Computed values

formula  space group  case  functional  result
HfN  P63/mmc, no. 194  -  r²SCAN  lattice constant a 3.134 Å; unit-cell parameter c 5.410 Å
(10-10) GaLiS2 surface  P-3m1, no. 164  slab thickness = 15.3 Å  GGA-PBEsol  γ_surf 0.53 J m⁻²
Cu  -  (111) slab, thickness of about 10 Å, with substitution of the outermost Cu by Ir  GGA-PBE  work function φ 5.76 eV
(110) InNa surface  Pm-3m, no. 221  slab thickness = 8.0 Å  DFT-LDA  work function φ 3.01 eV
anticotunnite Na2S  -  neutral native Na interstitial (Na_i), cell size N_atoms = 24  GGA-PBEsol  theoretical largest spacing between adjacent energy levels near the Fermi level 2.075 eV; theoretical highest occupied to lowest unoccupied eigenvalue gap 0.000 eV
AlInP2  P-4m2, no. 115  -  PET-OMat-S (machine-learned potential)  Voigt–Reuss–Hill shear modulus 37.74 GPa; aggregate Young's modulus Y (VRH) 96.21 GPa; mixing energy relative to AlP and InP in the F-43m structure 10.60 meV atom⁻¹; Hill-averaged Poisson ratio 0.275; longitudinal sound speed in the polycrystalline material 5.800 km s⁻¹; polycrystalline transverse sound velocity 3.233 km s⁻¹
Hg2STe  R3m, no. 160  In dopant on a Hg site (In_Hg) (next to 1 S and 3 Te), on 1 of 14 sublattice sites  GGA-PBEsol  lattice constant a 4.404 Å; unit-cell parameter c 21.53 Å; mean dopant-site bond length (CN = 4) 2.705 Å; change in average atomic volume 0.755 %
BBi2Ga  P3m1, no. 156  neutral missing B atom (v_B), cell size N_atoms = 36  GGA-PBE  N(E) within ~0.4 eV of EF 0.232 states/eV per atom